orthorhombic Ag$_{4}$Al (space group #71), P = 5 GPa | r2SCAN (remark: without LO-TO splitting) | top zone-centre optical mode 234 cm⁻¹
tetragonal VRu$_{2}$Si (space group #123) | LDA | average volume per atom 12 Å³ per atom